Simulation summary

* CsNaS in P42/mmc: DFT-PBEsol hole eff. mass (directional harmonic avg.) 1.708 m_0
* Zn8S6SeTe in R3m: PET-OMat-S (machine-learned potential) lowest Γ-point phonon frequency excluding acoustic modes (imaginary reported as negative) 26.95 1/cm, average lattice thermal conductivity at room temperature 7.994 W/(m·K), κ_lat ⊥ c at room temperature 9.146 W/(m·K), phonon thermal conductivity along the c-axis at room temperature 5.690 W/(m·K), average lattice thermal conductivity of the isotopically pure crystal at room temperature 8.289 W/(m·K)
* BaSnO2 in Pmmn: DFT-HSE06 theoretical VBM–CBM gap 2.16 eV
* ZrNiCuIn in F-43m: HSEsol theoretical VBM–CBM gap 0.00 eV